Simulation summary

compound  space group  functional  remark  top optical phonon [cm-1]
BeHg2ZnTe4  Pmm2, #25  PBEsol  without LO-TO splitting  421